First-principles data

Calculations on the (100) surface of BaPt2GeBi in P21/m (9.5 Å film) with r²SCAN yield a work function of 3.44 eV.
With r²SCAN, we obtain for an ordered In$_{0.25}$Ga$_{0.75}$As$_{0.25}$Sb$_{0.75}$(010) slab in Cm, #8 (d$_{slab}$ = 5.5 Å) (remark: doubtful) a work function of 4.51 eV.
Calculations on the (10-10) surface of KPbBi in P63mc (16.1 Å film) with GGA-PBEsol yield a work function of 3.46 eV.
With LDA, we obtain for a BiSn$_2$Au$_3$(100) slab in P2$_1$/m, #11 (d$_{slab}$ = 14.4 Å) a work function of 4.40 eV.
With r2SCAN+D3(BJ), we obtain for a two-dimensional crystal of Zr$_2$HfSe$_3$Te$_3$ in Cm, #8 (1L) a work function of 5.00 eV.
Calculations on a Sn$_2$Al$_3$RuSc$_3$(10$\bar{1}$0) slab in P$\bar{6}$2m, #189 (d$_{slab}$ = 6.0 Å) with HSE06 yield a work function of 3.98 eV.
With GGA-PBEsol, we obtain for the (100) surface of CaZnGa3 in I4mm (4.1 Å film) a work function of 4.10 eV.
With rev-vdW-DF2, we obtain for a Sn$_2$Cu$_4$Sr(101) slab in I4/mcm, #140 (d$_{slab}$ = 11.2 Å) a work function of 3.99 eV.
With optB88-vdW, we obtain for the (101) surface of CaZn4Al2 in I4/mmm (12.3 Å film) a work function of 4.54 eV.
With HISS, we obtain for a Bi$_2$Ir(110) slab in C2/m, #12 (d$_{slab}$ = 7.8 Å) a work function of 4.62 eV.
With rev-vdW-DF2, we obtain for the (110) surface of V3W3N4 in P4mm (6.1 Å film) a work function of 4.19 eV.
Calculations on the (100) surface of MnAg3S4 in I-42m (11.2 Å film) with LDA yield a work function of 5.51 eV.
With LDA, we obtain for the (11-20) surface of NaZrS2 in R-3m (9.1 Å film) a work function of 3.51 eV.
Calculations on a CoHfSi(100) slab in I4/mmm, #139 (d$_{slab}$ = 9.2 Å) with r²SCAN yield a work function of 4.19 eV.
With GGA-PBEsol, we obtain for a slab cut parallel to the (001) plane of Nb$_2$Ta (t ≈ 10 Å, outermost Nb atoms replaced with Ni) a work function of 4.73 eV.
With HSE06+D3(BJ), we obtain for a sheet of FeRhSe2 in P-4m2 (1 layer) a work function of 4.15 eV.